r2SCAN+rVV10 run on orthorhombic PtGe(001)/orthorhombic SrBi₂Ta₂O₉(100) junction finished: d_min (film–substrate) = 1.88 Å, interfacial dipole energy = -0.28 eV
r2SCAN+rVV10 run on hexagonal ScB₂(0001)/rhombohedral MoS₂(0001) junction finished: d_min (film–substrate) = 2.58 Å, interfacial dipole energy = -0.80 eV
r2SCAN+rVV10 run on fluorite-type NiSi₂(111)/hexagonal BN(0001) junction finished: d_min (film–substrate) = 3.49 Å, interfacial dipole energy = 0.45 eV
r2SCAN+rVV10 run on P63/mmc MnSb(10-11) on P63/mmc MoTe2(0001) finished: d_min (film–substrate) = 2.74 Å, interfacial dipole energy = -0.56 eV